formula; space group; system; theory; directionally averaged tensile surface stress [N/m]
Ba2Cu(BO3)2; C2/m; (100) surface, ending in Ba over O; r2SCAN meta-GGA; 1.1